Calculated properties

| Formula | Case | Method | Remark | Result |
|---|---|---|---|---|
| HfSiO4 on (001) silicon | O atom (bonded to 1 Si at 1.62 Å and 2 Hf at 2.21 to 2.30 Å; 2.2 Å from the defect's centre; 5.3 Å into the amorphous HfSiO4 from the interface) at an O vacancy (charge 0; 5.7 Å into the amorphous HfSiO4 from the interface) in a stack | PBEsol ΔSCF on HSE06 geometries | atoms' shifts narrowly missed their lab check; one small model of the interface | O 1s chemical shift from the average binding energy in the bulk-like region of the amorphous HfSiO4 in the absence of the defect -0.55 eV; O 1s core-level shift in the initial-state approximation, relative to the average for atoms inside the amorphous HfSiO4 in the absence of the defect -0.29 eV; core-hole screening part of the oxygen 1s XPS peak shift from the mean position inside the defect-free amorphous HfSiO4 layer -0.26 eV |
| TiN(111)/orthorhombic Hf0.5Zr0.5O2/TiN(111) stack with 5.6 additional O atoms per nm² | O atom (bonded to 2 Ti at 2.22 to 2.26 Å, 2 Hf at 2.26 Å and 1 La at 2.44 Å; bonded to the added La; 1.6 Å into the orthorhombic Hf0.5Zr0.5O2 from the electrode's outer plane that the polarization points towards) at La on Ti's site (0.3 Å outside the electrode's outer plane that the polarization points towards) in a stack | r²SCAN ΔSCF | atoms' shifts narrowly missed their lab check; one small model of the interface; the oxide has a head-to-head domain wall | defect-induced shift in the O 1s binding energy of the same atom -0.52 eV |
| amorphous phase of In-Ga-Zn-O with 3:2:1 cation stoichiometry | O atom (of a hydroxyl; neighbours Ga at 1.86 Å (which has 4 O), In at 2.21 Å (6 O); H at 1.027 Å; 1.03 Å from the defect) at interstitial H (charge -1; as a hydroxyl; nearest metals Ga at 2.3 Å, Zn at 2.6 Å, In at 2.7 Å, Ga at 2.7 Å and Ga at 3.0 Å) | HSE06 ΔSCF on r²SCAN geometries | a learned potential made the glass; it may ionize in a larger cell; metals trap two of the electrons, and in HSE06 such forms are almost never as stable as charge +1; without the cell's charged background, about 0.2 eV higher per unit of positive charge | O 1s BE shift vs. mean O BE of the defect-free film 1.09 eV |
| SiO2/GaN structure with polar interfaces | O atom (bonded to 1 Si at 1.54 Å and 1 Ga at 1.85 Å with an angle of 155°; 2.6 Å from the defect's centre; 1.0 Å into the amorphous SiO2 from the interface at the Ga face (0001) of GaN) at an O vacancy (charge +2; 0.7 Å into the amorphous SiO2 from the interface at the Ga face (0001) of GaN) in a stack | PBEsol ΔSCF on HSE06 geometries | atoms' shifts narrowly missed their lab check; one small model of the interface | O 1s chemical shift from the average binding energy in the bulk-like region of the amorphous SiO2 in the absence of the defect 0.74 eV; O 1s core-level shift in the initial-state approximation, relative to the average for atoms inside the amorphous SiO2 in the absence of the defect 1.66 eV; core-hole screening part of the oxygen 1s XPS peak shift from the mean position inside the defect-free amorphous SiO2 layer -0.92 eV |